Compound, System, Functional, Remark, C-O distance in the transition state (breaking bond) [Å], Magnitude of the transition state's imaginary frequency (rigid slab) [cm-1], Net Bader charge on the adsorbate in the transition state [e], Zero-point correction to the forward barrier [eV]
the reaction CH3C(O)CHC(CH2)O* → CH3C(O)CHCCH2* + O* on Si-terminated IrSi(011) (axes b < a < c) precovered with 2.5 OH per nm², 1.57 nm² cell, rev-vdW-DF2, -, 2.37, 200, -2.45, -0.09
surface reaction CH3NCH2CH(CH3)O* → CH3CHCH2NCH3* + O* over θ-CuAl2(101) (Al/Cu termination), -, rev-vdW-DF2, -, 2.06, 348, -2.07, -0.11
CO dissociation (CO* → C* + O*) on Rh(211) with atomic carbon preadsorbed at 5.6 nm⁻², 1.07 nm² cell, rev-vdW-DF2, the layer has a lower arrangement that the search missed; the layer rearranges into a lower form than its reference, 2.16, 254, -0.92, -0.05
surface reaction HCOOH* → HCO* + OH* on the (321) facet of Mo precovered with 1.8 acac nm⁻², "1.67 nm² cell, acac: acetylacetonate", rev-vdW-DF2, the layer has a lower arrangement that the search missed, 1.86, 402, -1.22, -0.07